1. monoclinic ordered InAs0.25Sb0.5P0.25 in Pm, neutral V_{In} defect (next to 1 P and 3 Sb), 32-atom supercell: DFT (PBE) mean radial displacement of the defect's first coordination shell (positive outward) -0.433 angstrom, largest host-atom relaxation distance 0.729 angstrom
2. rhombohedral GeBi2Te4 in R-3m: rev-vdW-DF2 E_f -0.19 eV atom⁻¹; vs experimental value: formation enthalpy -114 kJ/mol